Simulation summary

1. α-cristobalite SiO2(101) with a single-silanol density of 4.9 nm⁻², band of the antisymmetric Si-O stretch of O bonded to two Si (one mode per cell) at the reacting site after the step O-SiMe3* + Si2Cl6 → O-Si(SiCl3)Cl2* + SiMe3Cl (earlier: SiMe3(NMe2) binds at O-H and loses NMe2 as HNMe2; SiCl3 = trichlorosilyl), slab model with a cell area of 1.6 nm²: PBEsol (remark: not checked against measurements; the product may have lower forms) infrared intensity (per cell, field normal to the surface) 400 km/mol